A Ga atom (bonded to 4 O; 3.35 Å from the defect) at interstitial H (charge +1; as a hydroxyl; nearest metals Ga at 2.3 Å, Ga at 2.7 Å, In at 2.7 Å, Ga at 2.8 Å and Ga at 2.9 Å) in amorphous oxide of In and Ga in the atomic ratio 1:2 was studied in HSE06 on r2SCAN geometries (remark: such values missed their lab check; a learned potential made the glass; includes a lasting rearrangement of the glass), where its ⁷¹Ga quadrupole coupling C_Q (eQV_zz/h) equals -9.0 MHz.
Within LAK on r2SCAN geometries, a Ga atom (bonded to 4 O; to 5 O without the defect; 2.03 Å from the defect) at an O vacancy (charge +2; the missing O was bonded to 2 In and 2 Ga; nearest metals Ga at 2.0 Å, Ga at 2.1 Å, In at 2.4 Å, In at 2.5 Å and Ga at 3.2 Å) in amorphous In-Ga oxide (In:Ga = 1:1) (remark: such values missed their lab check; a learned potential made the glass) is found to have a ⁷¹Ga quadrupole coupling C_Q (eQV_zz/h) of -19.4 MHz.
A Ga atom (bonded to 5 O; 3.71 Å from the defect) at an O vacancy holding one H (charge -1; as H on metal; the missing O was bonded to 3 Ga; nearest metals Ga at 2.0 Å, Ga at 2.2 Å, Ga at 2.2 Å, Ga at 3.4 Å and In at 3.5 Å) in amorphous In-Ga oxide (In:Ga = 1:5) was studied in LAK on r2SCAN geometries (remark: such values missed their lab check; a learned potential made the glass; it may ionize in a larger cell; metals trap two of the electrons, and in HSE06 such forms are almost never as stable as charge +1), where its ⁷¹Ga quadrupole coupling C_Q (eQV_zz/h) equals 11.4 MHz.
A Ga atom (bonded to 4 O; to 5 O without the defect; 3.47 Å from the defect) at interstitial H (charge -1; as a hydroxyl; nearest metals Ga at 2.4 Å, Ga at 2.6 Å, Zn at 2.7 Å, Ga at 2.8 Å and In at 3.0 Å) in non-crystalline In–Ga–Zn oxide with [In]:[Ga]:[Zn] = 1:4:1 was studied in DFT (r2SCAN) (remark: such values missed their lab check; a learned potential made the glass; it may ionize in a larger cell; metals trap two of the electrons, and in HSE06 such forms are almost never as stable as charge +1), where its ⁷¹Ga quadrupole coupling C_Q (eQV_zz/h) equals 22.2 MHz and its EFG tensor asymmetry equals 0.82.
Within DFT (r2SCAN), a Ga atom (bonded to 4 O; 2.50 Å from the defect) at an O vacancy holding two H (charge 0; as two H on metals; the missing O was bonded to 3 Ga; nearest metals Ga at 1.7 Å, Ga at 1.9 Å, Ga at 2.0 Å, Ga at 3.2 Å and Zn at 3.2 Å) in amorphous Ga-Zn oxide (Ga:Zn = 5:1) (remark: such values missed their lab check; a learned potential made the glass; includes a lasting rearrangement of the glass) is found to have a ⁷¹Ga quadrupole coupling C_Q (eQV_zz/h) of 16.4 MHz and an EFG tensor asymmetry of 0.86.
A Ga atom (bonded to 4 O; 3.23 Å from the defect) at an O vacancy holding one H (charge +1; as H on metal; the missing O was bonded to 2 Ga and 1 Zn; nearest metals Ga at 1.6 Å, Ga at 2.0 Å, Zn at 2.5 Å, Zn at 3.1 Å and Zn at 3.3 Å) in amorphous Ga-Zn oxide (Ga:Zn = 1:1) was studied in HSE06 on r2SCAN geometries (remark: such values missed their lab check; a learned potential made the glass), where its ⁷¹Ga quadrupole coupling C_Q (eQV_zz/h) equals 18.1 MHz.
A Ga atom (bonded to 6 O; 3.13 Å from the defect) at an O vacancy (charge +2; the missing O was bonded to 3 Ga; nearest metals Ga at 2.1 Å, Ga at 2.1 Å, Ga at 2.2 Å, Ga at 3.1 Å and Ga at 3.1 Å) in non-crystalline Ga2O3 was studied in LAK on r2SCAN geometries (remark: such values missed their lab check; a learned potential made the glass), where its ⁷¹Ga quadrupole coupling C_Q (eQV_zz/h) equals 10.3 MHz.
Within HSE06 on r2SCAN geometries, a Ga atom (bonded to 4 O; 3.20 Å from the defect) at an O vacancy (charge 0; the missing O was bonded to 2 Ga and 1 Zn; nearest metals Ga at 1.5 Å, Ga at 1.6 Å, Zn at 2.4 Å, Zn at 3.1 Å and Ga at 3.2 Å) in amorphous oxide of Ga and Zn in the atomic ratio 2:1 (remark: such values missed their lab check; a learned potential made the glass) is found to have a ⁷¹Ga quadrupole coupling C_Q (eQV_zz/h) of 19.5 MHz.
A Ga atom (bonded to 4 O; 3.16 Å from the defect) at interstitial H (charge -1; as H on metal; nearest metals In at 1.8 Å, Ga at 1.9 Å, Ga at 2.7 Å, Ga at 3.2 Å and In at 3.2 Å) in non-crystalline In–Ga–Zn oxide with [In]:[Ga]:[Zn] = 2:1:1 was studied in LAK on r2SCAN geometries (remark: such values missed their lab check; a learned potential made the glass; the structure isn't a minimum in HSE06; usually not the lowest form at this charge; includes a lasting rearrangement of the glass; the sign means little, as η is near 1), where its ⁷¹Ga quadrupole coupling C_Q (eQV_zz/h) equals -15.0 MHz.
A Ga atom (bonded to 5 O; 2.27 Å from the defect) at interstitial H (charge -1; as a hydroxyl; nearest metals Ga at 2.3 Å, Ga at 2.4 Å, In at 2.6 Å, In at 2.8 Å and Ga at 3.0 Å) in amorphous In-Ga oxide (In:Ga = 2:1) was studied in DFT (r2SCAN) (remark: such values missed their lab check; a learned potential made the glass; it may ionize in a larger cell; metals trap two of the electrons, and in HSE06 such forms are almost never as stable as charge +1; includes a lasting rearrangement of the glass), where its ⁷¹Ga quadrupole coupling C_Q (eQV_zz/h) equals 15.8 MHz and its EFG tensor asymmetry equals 0.66.
Within HSE06 on r2SCAN geometries, a Ga atom (bonded to 4 O; 3.79 Å from the defect) at an O vacancy (charge +2; the missing O was bonded to 2 Ga and 1 Zn; nearest metals Ga at 1.8 Å, Zn at 1.9 Å, Ga at 2.7 Å, In at 3.1 Å and Zn at 3.1 Å) in non-crystalline In–Ga–Zn oxide with [In]:[Ga]:[Zn] = 1:3:6 (remark: such values missed their lab check; a learned potential made the glass) is found to have a ⁷¹Ga quadrupole coupling C_Q (eQV_zz/h) of -16.4 MHz.
A Ga atom (bonded to 5 O; to 4 O without the defect; 3.84 Å from the defect) at an O vacancy with one H 3.5 Å away (charge -1; as H on metal; the missing O was bonded to 1 In and 2 Ga; the metals nearest to the vacant site are In at 1.5 Å, Ga at 1.7 Å, In at 2.6 Å, Ga at 2.9 Å and Ga at 3.2 Å) in non-crystalline In–Ga–Zn oxide with [In]:[Ga]:[Zn] = 1:2:1 was studied in DFT (r2SCAN) (remark: such values missed their lab check; a learned potential made the glass; metals trap two of the electrons, and in HSE06 such forms are almost never as stable as charge +1; the sign means little, as η is near 1), where its ⁷¹Ga quadrupole coupling C_Q (eQV_zz/h) equals -11.4 MHz and its EFG tensor asymmetry equals 1.
Within HSE06 on r2SCAN geometries, a Ga atom (with a share of the trapped electrons; neighbours O at 1.86, 1.88 and 1.94 Å; nearest metal In at 3.07 Å; 1.67 Å from the defect) at an O vacancy (charge 0; the missing O was bonded to 2 In and 2 Ga; nearest metals Ga at 1.7 Å, In at 1.9 Å, Ga at 2.6 Å, In at 2.7 Å and Ga at 3.6 Å) in non-crystalline In–Ga–Zn oxide with [In]:[Ga]:[Zn] = 2:3:1 (remark: such values missed their lab check; a learned potential made the glass) is found to have a ⁷¹Ga quadrupole coupling C_Q (eQV_zz/h) of -8.1 MHz and an EFG tensor asymmetry of 0.78.
Within HSE06 on r2SCAN geometries, a Ga atom (bonded to 4 O; 3.10 Å from the defect) at an O vacancy holding one H (charge -1; as H on metal; the missing O was bonded to 1 In, 1 Ga and 1 Zn; nearest metals Zn at 1.7 Å, In at 1.9 Å, Ga at 2.3 Å, Ga at 2.6 Å and Ga at 3.1 Å) in amorphous InGaZnO4 (remark: such values missed their lab check; a learned potential made the glass; it may ionize in a larger cell; metals trap two of the electrons, and in HSE06 such forms are almost never as stable as charge +1) is found to have a ⁷¹Ga quadrupole coupling C_Q (eQV_zz/h) of -13.8 MHz.
Within LAK on r2SCAN geometries, a Ga atom (bonded to 4 O; 3.76 Å from the defect) at interstitial H (charge +1; as a hydroxyl; nearest metals Zn at 2.3 Å, Zn at 2.4 Å, Zn at 2.4 Å, Ga at 2.6 Å and Zn at 3.1 Å) in amorphous oxide of Ga and Zn in the atomic ratio 1:5 (remark: such values missed their lab check; a learned potential made the glass; includes a lasting rearrangement of the glass) is found to have a ⁷¹Ga quadrupole coupling C_Q (eQV_zz/h) of 19.7 MHz.